1. a-In-Ga-O (cation ratio In:Ga = 1:2), O atom (bonded to 2 In and 2 Ga; 3.75 Å from the defect) at an O vacancy holding two H (charge +2; as one H on metal and a hydroxyl; the missing O was bonded to 2 In and 1 Ga; nearest metals Ga at 1.9 Å, In at 2.7 Å, Ga at 3.0 Å, Ga at 3.2 Å and In at 3.4 Å): r2SCAN meta-GGA (remark: such values missed their lab check; a learned potential made the glass) C_Q(¹⁷O) 3.31 MHz, quadrupolar asymmetry parameter η_Q 0.86
2. MIM structure with a monoclinic HfO2(010) dielectric and TiN(001) electrodes, N atom (bonded to 1 N at 1.40 Å and 4 Ti at 1.99 to 2.15 Å; 2.4 Å from the defect's centre; 0.4 Å into the electrode from the electrode's outer plane) at interstitial F (2.3 Å into the electrode from the electrode's outer plane) in a stack: r2SCAN ΔSCF (remark: atoms' shifts narrowly missed their lab check; one small model of the interface; the stack has a lower, rebuilt form; includes a wider rearrangement of the stack; atoms move off their sites) N 1s BE (vs. E_F, calibrated to one measured line) 398.08 eV, N 1s core-electron binding energy (CEBE) minus its mean inside the electrode without the defect 1.04 eV
3. amorphous In-Ga-Zn oxide (In:Ga:Zn = 3:1:2), H atom (neighbours In at 1.96 Å (which has 5 O), In at 2.00 Å (5 O); nearest O at 2.73 and 2.89 Å) at an O vacancy with one H 4.4 Å away (charge -1; as H on metal; the missing O was bonded to 3 In; the metals nearest to the vacant site are In at 1.5 Å, In at 2.2 Å, Ga at 2.5 Å, In at 2.7 Å and In at 3.5 Å): LAK on r2SCAN geometries (remark: such values missed their lab check, which had only other elements; a learned potential made the glass; it may ionize in a larger cell; metals trap two of the electrons, and in HSE06 such forms are almost never as stable as charge +1; includes a lasting rearrangement of the glass) nuclear quadrupole coupling constant C_Q of ²H 0.055 MHz, quadrupolar asymmetry parameter η_Q 0.12
4. Cl at an interstitial site in amorphous In-Ga-Zn oxide (In:Ga:Zn = 2:1:2 at. ratio): HSE06 (relaxed in HSE06) (remark: a learned potential made the glass; not checked against measurements; a lower hop is often missed; one hop doesn't show how mobile it is) standard deviation across sites of the lowest single-hop activation energy of Cl, charge -1 0.38 eV
5. V_OH defect (one H inside an O vacancy) in a-In-Si-Zn-O with In:Si:Zn = 3:1:2, 12 sampled sites that can trap electrons, Fermi level at the conduction band minimum: r2SCAN meta-GGA (remark: a learned potential made the glass; not checked against measurements) fraction of sites with stable charge state +1 100 %
6. amorphous In-Ga-Zn-O (In:Ga:Zn = 4:1:1), In atom (with a share of the trapped electrons; neighbours O at 2.11, 2.18 and 2.20 Å; nearest metal In at 2.77 Å; 2.84 Å from the defect) at interstitial H (charge -1; as a hydroxyl; nearest metals Ga at 2.5 Å, Ga at 2.5 Å, In at 2.6 Å, In at 2.7 Å and In at 2.8 Å): r2SCAN meta-GGA (remark: not checked against measurements; a learned potential made the glass; the structure isn't a minimum in HSE06; metals trap two of the electrons, and in HSE06 such forms are almost never as stable as charge +1; without the cell's charged background, about 0.2 eV higher per unit of positive charge; with the core hole its sign may differ) initial-state chemical shift of the In 1s binding energy from its mean in the defect-free film 0.72 eV, initial-state ΔBE(In 1s) vs. the same atom without the defect 0.06 eV
7. Ti-doped polar orthorhombic Hf0.5Zr0.5O2 (Pca2₁) with Ti on 12.5% of cation sites, (111) film at 0% biaxial strain, one quasi-random Hf14Zr14Ti4O64 cell, lowest unconstrained path found for polarization reversal in 32 formula units: r2SCAN+rVV10 (remark: not checked against measurements; may be too low) ferroelectric switching energy barrier 31.9 meV per formula unit
8. a-In2O3, In atom (bonded to 6 O; 3.83 Å from the defect) at interstitial H (charge -1; as a hydroxyl; nearest metals In at 2.7 Å, In at 2.8 Å, In at 2.9 Å, In at 3.2 Å and In at 3.7 Å): LAK on r2SCAN geometries (remark: such values missed their lab check, which had only other elements; a learned potential made the glass; metals trap two of the electrons, and in HSE06 such forms are almost never as stable as charge +1; the sign means little, as η is near 1) nuclear quadrupole interaction constant C_Q(¹¹⁵In) 238 MHz
9. rhombohedral AlF3, bismuth incorporated on the aluminum sublattice: HSE06 hybrid DFT nearest-neighbor Bi-F distance (charge state -1) 2.20 Å, displacement of Bi from the lattice site in charge state -1 0.45 Å, nearest-neighbor Bi-F distance (charge state -2) 2.13 Å, displacement of Bi from the lattice site in charge state -2 0.86 Å
10. gas-phase ion-pair formation e⁻ + WCl5(OSiMe3) → WCl4(OSiMe3)⁺ + Cl⁻ + e⁻: r2SCAN-D4//ωB97X-D3(BJ) (remark: not checked against measurements) thermochemical reaction threshold ΔE(0 K) 6.51 eV
11. orthorhombic IrSi (Pnma), sodium diffusion via vacancies, on Si's site, paired with a vacancy of Si, axes b < a < c: PBEsol on r2SCAN geometries (remark: the same calculation in r2SCAN missed its lab check; may not be converged with the cell's size; an upper bound) Q at fixed vacancy concentration 0.90 eV
12. wurtzite GaN (P63mc), F on N's site next to Sc on Ga's site, net spin 0 μB at charge +2 and 1 μB at charge +1: HSE06 hybrid DFT (remark: one charge is never the lowest (negative U); one vibration describes it poorly; from an extrapolated curve; such values missed their lab check) S_HR in charge state +1, from the geometry of charge state +2 42
13. one Ni-for-Al substitution 2.9 Å deep in NiAl(100) with Al termination: RPBE on rescaled rev-vdW-DF2 geometries (remark: the same calculation in rev-vdW-DF2 missed its lab check on pure metals) energy of segregation from the corresponding site 5.7 Å deep to this site (negative if favorable) -0.30 eV
14. Li on Ni's site in amorphous Ni50Zr50, mean over sites: RPBE on r2SCAN geometries (remark: not checked against measurements; a learned potential made the glass; only 2 sites gave a value) site-substitution energy against elemental bulk Li and Ni 1.72 eV
15. Al2O3-covered, cation-terminated In0.5Ga0.5As(001), Ga atom (bonded to 1 O at 1.83 Å and 2 As at 2.45 to 2.47 Å; 3.2 Å from the defect's centre; 0.6 Å into the In0.5Ga0.5As from the interface) at an O vacancy (charge 0; 0.8 Å into the amorphous Al2O3 from the interface) in a stack: HSE06 ΔSCF (remark: atoms' shifts narrowly missed their lab check; one small model of the interface; the alloy is an ordered stand-in; atoms move off their sites) Ga 2p core-level shift (CLS) referenced to the same atom in the defect-free cell 0.15 eV
16. hexagonal BN, beryllium incorporated on the boron sublattice complexed with boron on the nitrogen site, at the measured lattice, charge 0, spin 1/2, about Cs symmetry, nucleus: B with 2 N at 1.41 to 1.47 Å and 1 B at 1.59 Å, 1.59 Å from the atom with the most spin, mean of 2 alike: HSE06 hybrid DFT e²qQ/h for ¹¹B 4.07 MHz, electric field gradient asymmetry parameter 0.31, ∫(ρ↑ − ρ↓) dV over the atom's Voronoi cell 0.058 electrons, N_s↑ − N_s↓ in the atom's PAW sphere -0.004 electrons, atomic p spin population ρ_p (PAW sphere) 0.010 electrons
17. zinc-blende AsGa (F-43m), hydrogen in an interstitial position complexed with magnesium incorporated on the gallium sublattice, charge 0, atom: Mg with 1 H at 1.93 Å and 3 As at 2.48 to 2.51 Å, part of the defect: r2SCAN meta-GGA ground-state q_Bader(Mg) 1.52 e
18. Sb in place of one Ti atom 3.1 Å below the Si/Ti-terminated TiSi(210) surface, axes b < c < a: rev-vdW-DF2 (remark: this method missed its lab check on pure metals) E_subst for Sb replacing Ti, with μ(Sb) = E(SbH3, gas) − (3/2)E(H2, gas) and μ(Ti) = E(solid Ti) per atom 2.64 eV, energy of segregation from the corresponding site 5.1 Å deep to this site (negative if favorable) -0.83 eV
19. bare Ru(0001), band of the up-and-down vibration of H bonded to three Ru (mixed with the in-plane vibration of H bonded to three Ru; 3 modes per cell) at the reacting site after the step SiH3* → SiH2* + H* (earlier: SiH4 dissociates at its bond to H), 1.0 nm² cell: DFT (PBEsol) (remark: not checked against measurements; other bonds also changed, which the equation doesn't show; the product may have lower forms) per-cell infrared absorption intensity for light polarized normal to the surface 0.0 km/mol
20. (-111) surface of monoclinic HfO2, hydroxylated with 2.3 terminal and 2.3 bridging OH per nm², reaction O-H* + GeF4 → O-GeF3* + HF (first ligand exchange), 1.31 nm² cell: r2SCAN+rVV10 (remark: charges from the smooth valence density) net charge on the reacting H atom from Bader analysis of the transition state 0.69 e, net charge on the reacting Ge atom from Bader analysis of the transition state 2.61 e, net charge on the reacting F atom from Bader analysis of the transition state -0.78 e
21. monoclinic GaInO4Zn (P2/m), cobalt incorporated on the gallium sublattice, Ga and Zn ordered in rows, charge -1, spin 3/2, about Cs symmetry, nucleus: Zn with 4 O at 1.94 to 2.01 Å, 3.31 Å from the atom with the most spin, mean of 2 alike: DD-PBE0 on HSE06 geometries ∫(ρ↑ − ρ↓) dV over the atom's Voronoi cell 0.003 electrons
22. amorphous In-Ga-Zn-O (In:Ga:Zn = 10:1:1), O atom (bonded to 3 In; 2.11 Å from the defect) at an O vacancy (charge +2; the missing O was bonded to 2 In and 1 Zn; nearest metals Zn at 1.7 Å, In at 2.5 Å, In at 2.6 Å, In at 3.4 Å and In at 3.5 Å): HSE06 on r2SCAN geometries (remark: such values missed their lab check; a learned potential made the glass) C_Q(¹⁷O) -3.43 MHz
23. GeS2 (amorphous), one H2O molecule, at one cell's lowest site, centred 1.95 Å from the nearest atom of the undisturbed glass, closest contact O to Ge 1.94 Å: PBE0-D3(BJ) on r2SCAN+rVV10 geometries (remark: not checked against measurements; a learned potential made the glass; bonds of the glass change) energy of solution from the gas phase (negative if energetically favourable) -0.81 eV
24. polar o-phase (Pca21) HfO2(001) capacitor with LaO-terminated LaNiO3(001) top and bottom electrodes shorted together, 8 cation planes thick, cubic perovskite LaNiO3 strained to fit the film, abrupt single-domain model, polarization counted from cubic fluorite: PBEsol on r2SCAN+rVV10 geometries (remark: the same calculation in r2SCAN+rVV10 missed its lab check; the electrode is strained by up to 6.6%; an electrode reconstructed; includes any change in the interface's bonding) electron barrier change ΔΦ_n upon polarization switching (away from the electrode minus toward it) 0.32 eV
25. amorphous In-Ga-Zn oxide (In:Ga:Zn = 1:3:6), O atom (bonded to 2 In and 1 Ga; 3.53 Å from the defect) at an O vacancy (charge 0; the missing O was bonded to 2 Ga and 1 Zn; nearest metals Ga at 1.0 Å, Ga at 2.0 Å, Zn at 2.4 Å, Zn at 3.1 Å and Zn at 3.6 Å): r2SCAN meta-GGA (remark: such values missed their lab check; a learned potential made the glass) C_Q(¹⁷O) 3.06 MHz, quadrupolar asymmetry parameter η_Q 0.63
26. aqueous-phase hydrolysis of the Ge-O linkage by H3O⁺ in the Ge(OGeH3)2(OH)-OGeH3 cluster representing GeO2, 3 further explicit waters, etchant at 1 mol/L, an alternative to the lowest path found, associative path: r2SCAN-D4/SMD//B3LYP-D4 (remark: this method missed its lab check; probably too high, as the hydronium must stay beside the bond) effective activation Gibbs energy at 25 °C (maximum rise above the lowest preceding minimum, reactants included) 47.0 kJ mol⁻¹
27. transition state for diffusion of F into the N-terminated ε-TaN(10-11) surface, 1.2 F atoms/nm², between its most stable site on the surface and that up to 2.15 Å deep: rev-vdW-DF2 (remark: the saddle leads to a state with a displaced host atom) height of F relative to the top atomic plane of the clean surface -2.52 Å, shortest F–Ta distance 2.13 Å, shortest F–N distance 2.37 Å, AIM atomic charge q_F -0.78 e
28. gas-phase ion-pair formation e⁻ + GaCl2(iPr-amd) → GaCl(iPr-amd)⁺ + Cl⁻ + e⁻, iPr-amd: N,N'-diisopropylacetamidinato: PBE0-D3(BJ)//ωB97X-D3(BJ) (remark: not checked against measurements) thermochemical reaction threshold ΔE(0 K) 6.85 eV
29. cubic ordered AlSb0.125As0.875 (F-43m), titanium in an interstitial position, an ordered alloy: HSE06 hybrid DFT nearest-neighbor Ti-Al distance (charge state +2) 2.69 Å, nearest-neighbor Ti-Al distance (charge state +1) 2.65 Å
30. lone In adatom at a square-microfaceted A step on Ni(111): transition-state theory on RPBE (remark: the same calculation in r2SCAN+rVV10 missed its lab check on barriers; the prefactor is assumed, and may be tenfold off) push-out rate per path for descending the step at 25 °C 2.0 s⁻¹, push-out rate per path for descending the step at 100 °C 430 s⁻¹, push-out rate per path for descending the step at 250 °C 190000 s⁻¹, push-out rate per path for descending the step at 400 °C 5.6e+06 s⁻¹
31. V_O filled by one H in amorphous In-Mg-O, In:Mg = 5:1, charge -1, with H bonded to In at 1.92 Å, In at 1.98 Å, and 2.42 Å from the nearest O: r2SCAN meta-GGA (remark: a learned potential made the glass; this method's wavenumbers just missed their lab check) highest H vibrational frequency in the harmonic approximation 1306 cm^-1, QTAIM charge of H -0.47 e
32. water-induced W–O bond scission in aqueous WO2(OH)-OWO2OH (a molecular model of WO3), no further explicit waters, etchant at 1 mol/L, hydrolysis: B3LYP-D4/C-PCM (remark: this method missed its lab check; the metal has fewer neighbors than in many solids, so may react far more easily than its film; the metal may hold too few waters; ωB97M-V's barriers on metals are below measured ones; forms with a further bridge, which can be much lower, were left out) ΔG(lower → upper point) at T = 25 °C using the barrier-determining pair from ωB97M-V 27.3 kJ mol⁻¹